Computed values

Sc2Ge2Te5 (space group P-3m1) was studied in rev-vdW-DF2 (remark: doubtful), where its orientationally averaged effective hole mass (harmonic average) equals 0.641 m₀.
Within r2SCAN, BiIn2GaO6 (space group R3) is found to have a V/N of 12.6 Å3/atom.
Au4BaSb2 (space group R-3m) (in the unit cell of BaAu4As2) was studied in PBE, where its electronic density of states near the Fermi level (within about 0.2 eV) equals 0.272 states/eV per atom.
A sheet of GeSc2Te4 was studied in MACE-MPA-0 (machine-learned potential) (remark: without LO-TO splitting), where its highest phonon wavenumber at q = 0 (without LO–TO splitting) equals 225 1/cm.
AlAsClIn (space group R3m) was studied in rev-vdW-DF2, where its m_e* equals 0.50 m₀.
C4NbZr3 (space group R-3m) was studied in PBE, where its unit cell dimension a equals 3.286 angstrom, its c equals 32.24 angstrom, its crystallographic density D_x equals 6.849 g/cm³, its average nearest-neighbor distance equals 2.312 angstrom, its shortest C nearest-neighbour distance equals 2.275 angstrom and its first-shell C bond distance (max.) equals 2.353 angstrom.
Within PBEsol, LaGdB12 (space group Fm-3m) (+1% uniaxial strain along [110]) is found to have a crystallographic density D_x of 5.069 g/cm³, an average nearest-neighbor distance of 1.836 angstrom, a shortest B nearest-neighbour distance of 1.637 angstrom, a first-shell B bond distance (max.) of 1.754 angstrom and a strain averaged over the two transverse directions of -0.285 %.
HfMo2N3 (space group C2/m) (C2/m ordering, 50% unlike pairs) was studied in PBE, where its V/N equals 10.7 Å3/atom.
AgInPCl (space group P3m1) was studied in revPBE, where its computed electronic band gap equals 0.91 eV.
MgAl2ZrO6 (space group Imm2) was studied in r2SCAN, where its computed E_g^dir equals 4.114 eV.
Within LDA, SnSiO4 (space group Imm2) (at 7.5 GPa) (remark: doubtful) is found to have an orientationally averaged effective hole mass (harmonic average) of 3.274 m₀.
Pt3Cu2Hg3 (space group P4mm) (-1% biaxial strain in the (001) plane) was studied in PBEsol, where its perpendicular strain ε_⊥ along the (001) normal equals 1.598 %.